DFT results

We ran MACE-MPA-0 (machine-learned potential) on TlCu3O2 [P-3m1] and found that its average volume per atom is 17.6 Å3/atom.
We ran hybrid DFT (HSE06) on BeCdS4Zn2 [R3m, No. 160] ((0001) biaxial strain, ε = +3%) and found that its calculated energy gap is 2.95 eV.
We ran hybrid DFT (HSE06) on HfN2OZr [I4mm, No. 107] ([110] axis strained by +1.5%, remaining dimensions unchanged) and found that its calculated energy gap is 2.52 eV.
When HgMoO4 [C2/c, No. 15] is calculated with r2SCAN+D3(BJ)-ATM, the wavenumber of the lowest-lying optical phonon at the Brillouin zone centre (negative if imaginary) is 62.88 cm-1, the ε_∞ (isotropic average) is 5.005 and the n_avg (long-wavelength limit, mean over directions) is 2.237.
When HfNb2Ti3N6 [P312] is calculated with hybrid DFT (HSE06), the average volume per atom is 10.4 Å3/atom.
We ran DFT-LDA on Pd7Zn [Fm-3m, No. 225] and found that its N(E) within ~0.2 eV of E_F is 1.546 states/eV per atom.
When KO3Ta (Pm-3m) is measured, the band gap is 3.5 eV (perovskite, approximate). We ran WC on cubic KO3Ta (initialized in the P4mm phase) and found that its calculated energy gap is 2.15 eV.
We ran DFT (PBEsol) on CuP3Si2 [Imm2, No. 44] and found that its E_f is -0.23 eV per atom.
When GaLiPdZr [F-43m, No. 216] is calculated with DFT (r2SCAN), the calculated energy gap is 0.99 eV.
When Al2MgSrZn [I-4m2, No. 119] is calculated with r2SCAN+D3(BJ) (remark: doubtful: it includes the strain energy of another functional's geometry), the E_f is -0.17 eV per atom.
We ran DFT (PBEsol) on CuGaMg4 [I422, No. 97] and found that its ρλ figure of merit for c-axis transport is 11.01 10⁻¹⁶ Ω m².
When ordered Ga0.25Al0.75As0.25Sb0.75 [P3m1, No. 156] (uniaxial strain ∥ [0001]: -1.2%) is calculated with optB88-vdW, the elastic strain energy is 1.311 meV per atom and the axial stress under uniaxial loading (tensile positive) is -1.214 GPa.
We ran DFT (r2SCAN) on Y10PN [P2/m] (+3% biaxial strain in the (001) plane, other dimensions held) and found that its N(E) within ~0.4 eV of E_F is 1.286 states/eV per atom, its elastic strain energy is 20.24 meV per atom and its average in-plane stress (σ_xx + σ_yy)/2 (tensile > 0) is 3.362 GPa.
We ran LC-ωPBE on HfO6Sn2 [P-31m, No. 162] and found that its wavenumber of the lowest-lying optical phonon at the Brillouin zone centre (negative if imaginary) is 109.7 cm-1.
We ran DFT (r2SCAN) on AgAuCa2Te6Y2 [Amm2, No. 38] ((001) biaxial strain, ε = +2%) and found that its elastic strain energy is 5.273 meV per atom and its average in-plane stress (σ_xx + σ_yy)/2 (tensile > 0) is 1.385 GPa.
When In2LaS6Y [Pmn2_1, No. 31] is calculated with mBEEF, the calculated energy gap is 2.08 eV.
When Ba2Cu3S5 [Cmmm, No. 65] is calculated with DFT (r2SCAN), the average volume per atom is 24.0 Å3/atom.
When Sn5Ge4Si [Imm2] (+2.25% shear strain between [001] and [100]) is calculated with DFT-LDA, the N(E) within ~0.2 eV of E_F is 0.100 states/eV per atom, the elastic strain energy is 1.649 meV per atom and the τ is 0.846 GPa.
When AgNi2PdSn2 [Cmmm, No. 65] ((100) biaxial strain, ε = +0.8%) is calculated with PET-OMat-S (machine-learned potential), the average volume per atom is 18.4 Å3/atom.
When Ti7InN2 [Fm-3m] is calculated with r2SCAN+SOC (remark: doubtful: it includes the strain energy of another functional's geometry), the E_f is -0.92 eV per atom.
We ran hybrid DFT (HSE06) on SZn [P3m1, No. 156] ((10-10) biaxial strain, ε = -1%) and found that its wavenumber of the lowest-lying optical phonon at the Brillouin zone centre (negative if imaginary) is 33.15 cm-1.
We ran PBEsol0+SOC on Cu2Sc2STe3 [C2] and found that its calculated energy gap is 0.70 eV.
We ran DFT (PBEsol) on InAl2N3 [P3m1] (+2.25% biaxial strain in the (10-10) plane, other dimensions held) and found that its wavenumber of the lowest-lying optical phonon at the Brillouin zone centre (negative if imaginary) is 61.49 cm-1.
When Al3AsBP3 [Pmm2, No. 25] ((001) biaxial strain, ε = +1%) is calculated with DFT-LDA, the calculated energy gap is 0.68 eV.
When CdO6SnTe [P312, No. 149] (fixed CdGeTeO6 cell) is calculated with BEEF-vdW (remark: without LO-TO splitting), the top zone-centre optical mode is 687 cm-1.
When LiPd2Sn [Fm-3m, No. 225] (fixed ZrPd2Sn cell) is calculated with DFT (r2SCAN), the wavenumber of the lowest-lying optical phonon at the Brillouin zone centre (negative if imaginary) is 60.78 cm-1.
In the lab, CdGa2S4 (phase not stated) shows a Debye temperature of 373 K (80 K, calorimetric, effective value from heat capacity at the stated temperature). When CdGa2S4 [P-42m, No. 111] is calculated with N12, the elastic stiffness coefficient c33 is 66.13 GPa, the elastic stiffness coefficient c44 is 28.11 GPa, the Poisson's ratio (Voigt–Reuss–Hill average) is 0.282, the polycrystalline longitudinal sound velocity is 4.503 km/s, the polycrystalline shear wave velocity is 2.482 km/s and the Debye temperature from elastic constants is 292.9 K.
We ran HSE03 on As2In7P5 [R3m, No. 160] and found that its calculated energy gap is 0.72 eV.
We ran DFT (r2SCAN) on In3S6Sc2Y [C2/m, No. 12] and found that its density is 4.183 g/cm^3, its average distance from each atom to its closest neighbor is 2.744 Å, its lattice parameter a is 6.642 Å, its b lattice parameter is 11.49 Å, its c is 7.766 Å and its ∠(a, c) of the conventional cell is 106.5 degrees.
We ran r2SCAN+D3(BJ) on AsTe2 [P2_1, No. 4] and found that its highest phonon frequency at q = 0 for the cell used in the calculation is 218.2 cm-1.
When CuNbPt2 [Pmmm, No. 47] (fixed WPt2Cu cell) is calculated with hybrid DFT (HSE06) (remark: without LO-TO splitting), the top zone-centre optical mode is 242 cm-1.
We ran r2SCAN+rVV10 on F4MoN2 [P-1, No. 2] ([100] axis strained by +1.6%, remaining dimensions unchanged) (remark: doubtful: a control may not isolate what it is meant to, or may not be quite as described; without LO-TO splitting) and found that its top zone-centre optical mode is 2415 cm-1.